Simulation summary

Q: What does DFT (PBEsol) give for RbKAl2F8 [Cmmm] (remark: doubtful: the cell and its end members may not have kept one structure)?
A: The excess enthalpy over a mechanical mixture of P4/mbm KAlF₄ and P4/mbm RbAlF₄ is 1.085 meV/atom.